Crystal	Symmetry	Case	Theory	Minimum site-exchange energy of two unlike atoms [eV]
Ba₅Mg₁₉Ge₁₂	#189	elements: metals	DFT (r2SCAN)	1.74
RaHgTe₂	#140	elements: metals	r²SCAN+rVV10	1.93